compound	system	functional	remark	result
wet-etch step in which HF in water breaks the Si–Si bond of the SiH₃-SiH₃ model of silicon	1 M etchant, 6 more waters treated explicitly, associative channel	r2SCAN-D4/SMD//B3LYP-D4	this method missed its lab check	ΔG‡ at 25 °C (maximum rise in G from the reactants or any prior minimum) 96.3 kJ mol⁻¹; per-bond log10 TST rate (rate in s⁻¹) for 1 M etchant at T = 25 °C -4.1
water-induced rupture of the Si–Si bond in the model SiGe cluster SiF₃-Si(GeH₃)₃ in aqueous medium	associative pathway in pure water, 3 extra explicit H2O	ωB97M-V/C-PCM//B3LYP-D4	this method missed its lab check	ΔG‡ at 25 °C (maximum rise in G from the reactants or any prior minimum) 92.5 kJ mol⁻¹; log10 of the Eyring rate constant per bond (s⁻¹) in pure water at 25 °C -3.4
the aqueous cleavage of the Ti-O bond of Ti(OH)3-OTi(OH)3 (a cluster model of TiO2) by H2O2 (keeping its O-O bond)	3 further explicit waters, etchant at 1 mol/L, a path on which the metal first binds the new group	LC-ωPBE-D3(BJ)/SMD//B3LYP-D4	this method missed its lab check; the metal has fewer neighbors than in many solids, so may react far more easily than its film; the metal may hold too few waters; ωB97M-V's barriers on metals are below measured ones; forms with a further bridge, which can be much lower, were left out	ΔG‡ at 25 °C (maximum rise in G from the reactants or any prior minimum) 43.7 kJ mol⁻¹; per-bond log10 TST rate (rate in s⁻¹) for 1 M etchant at T = 25 °C 5.1
H₂SO₅-mediated oxidation of the SiGe model compound SiH(GeH₃)₂–H at the Si–H bond in water	1 mol dm⁻³ preassociated etchant, 3 further water molecules treated explicitly, oxidation in one elementary step	r2SCAN-D4/SMD//B3LYP-D4	this method missed its lab check; B3LYP-D4 and ωB97M-V disagree, so the saddle may be misplaced	ΔG‡ at 25 °C (maximum rise in G from the reactants or any prior minimum) 70.6 kJ mol⁻¹; decadic logarithm of the Eyring–Polanyi rate per bond in s⁻¹ at 25 °C with the pre-formed etchant complex at 1 mol dm⁻³ 0.4
reaction in water of the HF₂⁻ anion with the silicon nitride model compound Si(OH)₃-NHSiH₃ to break the Si–N bond	associative alternative to the lowest reaction path identified, at 1 M etchant with 2 more explicit waters	LC-ωPBE-D3(BJ)/SMD//B3LYP-D4	this method missed its lab check; ωB97M-V's Si-N barriers are far below those from measured etch rates	ΔG‡ at 25 °C (maximum rise in G from the reactants or any prior minimum) 63.5 kJ mol⁻¹